With r²SCAN+rVV10, we obtain for the reaction O-H* + O-P(NMe2)2* → (O)2P(NMe2)* + HNMe2 (later ligand exchange; following O-H* + P(NMe2)3 → O-P(NMe2)2* + HNMe2; the grafted P is bonded to one O of the surface) on amorphous SiO2 with 4.1 OH per nm² (1.45 nm² cell) (remark: this method missed its lab check on barriers; a lower path may exist; one patch of a glass that a learned potential made) an activation energy Ea of 1.19 eV and a reverse activation energy relative to the adsorbed products of 1.60 eV.